monoclinic CeP2 [Cc] was studied in r2SCAN meta-GGA, where its shortest P–P distance equals 2.19 Å and its NN Ce–P separation equals 2.91 Å. trigonal NaBaYBr6 [P-31c] was studied in r2SCAN+rVV10, where its barium 5p occupation number per atom equals 6.0, its band center ε_5p − E_VBM of occupied Ba states equals -11.14 eV, its yttrium 4d occupation number per atom equals 1.6, its bromine 4p occupation number per atom equals 5.6 and its band center ε_4p − E_VBM of occupied Br states equals -1.01 eV. Within r2SCAN+rVV10, monoclinic C6H4N3NaO3S [P2_1/c] is found to have a 46 component of the elastic stiffness tensor in Voigt notation of 0.0 GPa. Within r2SCAN meta-GGA, orthorhombic RhSi2 [Cmce] is found to have a mean Rh Bader volume of 17.9 Å3 and a mean Si Bader volume of 12.7 Å3. Within r2SCAN+U, monoclinic BiMgCrO5 [P2_1/c] is found to have a net spin moment of 0.12 μ_B/atom. Within r2SCAN meta-GGA, hexagonal ZrAuAl [P6_3mc] is found to have a mean Zr Bader volume of 14.9 Å3, a mean Au Bader volume of 31.4 Å3 and a mean Al Bader volume of 9.9 Å3. Within r2SCAN+rVV10, orthorhombic BaSr3Pd [Cmmm] is found to have a bandwidth of hyperbolic dispersion of 0.00 eV and an average interband ε₂ between 800 and 2500 nm of 31. Within r2SCAN+rVV10 shifted to the HSE06 gap, triclinic C17H23Cl2N3O2Zn [P1] is found to have a long-wavelength limit of the optical refractive index n∞ of 1.71, a high-frequency relative permittivity of 2.91, a n(589 nm) of 1.74, a birefringence Δn at long wavelengths of 0.219, a birefringence Δn at 589 nm of 0.259 and an Abbe number (νd) of 25. Ca2PoF2 [I4/mmm] was studied in r2SCAN shifted to the HSE06 gap, where its long-wavelength limit of the optical refractive index n∞ equals 2.32, its high-frequency relative permittivity equals 5.39, its n(589 nm) equals 2.52, its birefringence Δn at long wavelengths equals 0.282, its birefringence Δn at 589 nm equals 0.431 and its energy at which direct absorption first reaches 1 per micrometre equals 2.81 eV. Within r2SCAN meta-GGA, tetragonal MnGa2S4 [P-42m] is found to have an AFM ordering temperature (TN) of 31 K, a magnetic transition temperature (MFA) of 38 K, a ΘCW of -65 K, a width of the magnon spectrum of 4.7 meV, a fastest spin-wave speed of 3.4 km s⁻¹ and a lowest magnon propagation speed of 2.6 km s⁻¹. When MnGa2S4 (alpha, monoclinic, C2/c) is measured, the Néel temperature is 23.5 K and the Curie-Weiss temperature is -50 K. triclinic C26H24N2O6 [P-1] was studied in r2SCAN+SOC, where its valence-band spin splitting Δv equals 0.00 meV, its coefficient α of the SOC-induced valence-band spin splitting equals 0.00 eV Å, its SOC-induced conduction-band spin splitting equals 0.00 meV and its spin-splitting parameter α of the conduction band equals 0.00 eV Å. Within r2SCAN+rVV10, orthorhombic SrSnSeS [Pmm2] is found to have a ρ_calc of 4.70 g/cm^3.